Formula  System  Functional  Remark  Result
interstitial O in amorphous InGaZnO4 of low density (4.75 g/cm³)  at a site where it rests at charge 0 as a peroxide ion, with O bonded to Ga at 1.94 Å, Zn at 2.21 Å, and O bonded to Ga at 2.05 Å, In at 2.21 Å  HSE06  a learned potential made the glass; not checked against measurements, and a related check on crystals missed; a single hole may be bound too weakly; one site in one model; includes a lasting rearrangement of the glass  (0/-1) acceptor level below the conduction band 1.20 eV; (-1/-2) double acceptor level below the conduction band 1.44 eV; (0/-1) acceptor level above the valence band 1.51 eV; (-1/-2) double acceptor level above the valence band 1.27 eV
amorphous indium gallium oxide (2:1 In:Ga) with one O replaced by N  O site originally coordinated by two Ga at 1.92 and 1.93 Å and two In at 2.12 and 2.17 Å  HISS  a learned potential made the glass; not checked against measurements, and a related check on crystals missed; one site in one model  (+1/-1) transition level below the conduction band 1.28 eV; (+1/-1) transition level above the valence band 2.19 eV
nitrogen-on-oxygen substitutional defect in amorphous indium-gallium-zinc oxide (In:Ga:Zn molar ratio of 3:1:1)  original local environment of the O site: 1 Ga at 1.86 Å, 1 Zn at 2.06 Å, 2 In at 2.34 and 2.48 Å  DD-PBE0  a learned potential made the glass; not checked against measurements, and a related check on crystals missed; a single hole may be bound too weakly; one site in one model  (+1/0) donor level below the conduction band 0.39 eV; (0/-1) acceptor level below the conduction band 0.89 eV; (+1/0) donor level above the valence band 2.69 eV; (0/-1) acceptor level above the valence band 2.19 eV
amorphous indium zinc oxide (2:1 In:Zn) with one O replaced by Cl  O site originally coordinated by four In atoms at 2.10, 2.18, 2.26 and 2.26 Å  DD-PBE0  a learned potential made the glass; not checked against measurements; one site in one model; the ion has left its site, so it's more like an interstitial near a neutral vacancy  (+1/-1) transition level below the conduction band -0.69 eV
H_i in a-In-Ga-Zn-O (In:Ga:Zn = 1:3:6)  averaged over sites  DD-PBE0  a learned potential made the glass; not checked against measurements; some of its traps are shallow in r2SCAN, and may ionise in a larger cell  (+1/-1) transition level below the conduction band 0.01 eV; depth of the ε(+1/-1) transition level below the CBM, after any downhill hop at each charge 0.00 eV
N on O's site in amorphous In-Ga-Zn oxide (In:Ga:Zn = 1:1:4)  at an O site originally bonded to Ga at 1.85 Å, Ga at 1.85 Å, Zn at 1.92 Å  HSE06  a learned potential made the glass; not checked against measurements, and a related check on crystals missed; the RPA puts such levels lower in energy; one site in one model  (+1/-1) transition level below the conduction band 0.93 eV
amorphous gallium zinc oxide (1:5 Ga:Zn) with one O replaced by N  O site originally coordinated by four Zn atoms at 1.85, 1.94, 2.02 and 2.44 Å  HSE06  a learned potential made the glass; not checked against measurements, and a related check on crystals missed; a single hole may be bound too weakly; one site in one model; includes a lasting rearrangement of the glass  (+1/0) donor level below the conduction band 0.88 eV; (0/-1) acceptor level below the conduction band 0.91 eV; (+1/0) donor level above the valence band 1.66 eV; (0/-1) acceptor level above the valence band 1.63 eV
O_i in a-In$_{2}$O$_{3}$  site where the 0 charge state forms a peroxide anion, one O coordinated to three In at 2.21, 2.45 and 2.57 Å, the other to two In at 2.18 and 2.23 Å  HSE06  a learned potential made the glass; not checked against measurements, and a related check on crystals missed; the RPA puts such levels lower in energy; one site in one model  (0/-2) transition level below the conduction band 0.42 eV
fluorine-on-oxygen substitutional defect in amorphous indium-gallium-zinc oxide (In:Ga:Zn molar ratio of 1:2:1)  O site with Ga–O = 1.84 Å, Zn–O = 1.92 Å and In–O = 2.10 Å before defect formation  HSE06  a learned potential made the glass; not checked against measurements; one site in one model  (+1/-1) transition level below the conduction band -0.45 eV
amorphous gallium zinc oxide (2:1 Ga:Zn) with one O replaced by Cl  in place of an O atom that had three Ga nearest neighbors at 1.86, 1.92 and 2.02 Å  DD-PBE0  a learned potential made the glass; not checked against measurements; one site in one model  (+1/-1) transition level below the conduction band 0.49 eV
V_O in amorphous In-Ga-Zn-O (In:Ga:Zn = 5:1:6 at. ratio)  mean value over samples  r2SCAN  a learned potential made the glass; not checked against measurements; the RPA puts such levels lower in energy; some of its traps are shallow in r2SCAN, and may ionise in a larger cell  +2/0 transition level depth below the conduction band edge, from the global-minimum site of each charge state -0.55 eV
nitrogen-on-oxygen substitutional defect in amorphous indium-gallium-zinc oxide (In:Ga:Zn molar ratio of 1:1:2)  at the oxygen site bound to gallium at 1.86 and 1.88 Å and to zinc at 1.99 Å before defect formation  DD-PBE0  a learned potential made the glass; not checked against measurements, and a related check on crystals missed; a single hole may be bound too weakly; one site in one model; includes a lasting rearrangement of the glass  (+1/0) donor level below the conduction band 2.04 eV; (+1/0) donor level above the valence band 1.37 eV
interstitial O$_{2}$ molecule in Ga$_{2}$O$_{3}$ (amorphous)  site next to a void, relaxing at q = 0 to triplet O$_{2}$ with no O–metal bonds  r2SCAN  a learned potential made the glass; not checked against measurements, and a related check on crystals missed; one site in one model  (0/-2) transition level below the conduction band 0.90 eV
N on O's site in amorphous Ga-Zn oxide (Ga:Zn = 1:1)  at an O site originally bonded to Ga at 1.88 Å, Ga at 1.88 Å, Ga at 1.97 Å  DD-PBE0  a learned potential made the glass; not checked against measurements, and a related check on crystals missed; one site in one model  (+1/-1) transition level below the conduction band 2.09 eV; (+1/-1) transition level above the valence band 2.35 eV
N on O's site in amorphous In-Ga-Zn oxide (In:Ga:Zn = 2:3:1)  at an O site originally bonded to Ga at 1.86 Å, Ga at 2.06 Å, In at 2.20 Å, In at 2.23 Å  HSE06  a learned potential made the glass; not checked against measurements, and a related check on crystals missed; the RPA puts such levels lower in energy; one site in one model  (+1/-1) transition level below the conduction band 1.20 eV
nitrogen-on-oxygen substitutional defect in amorphous indium-gallium-zinc oxide (In:Ga:Zn molar ratio of 3:2:1)  at the oxygen site bound to gallium at 1.86 and 1.95 Å and to indium at 2.15 Å before defect formation  HSE06  a learned potential made the glass; not checked against measurements, and a related check on crystals missed; the RPA puts such levels lower in energy; one site in one model  (+1/-1) transition level below the conduction band 0.62 eV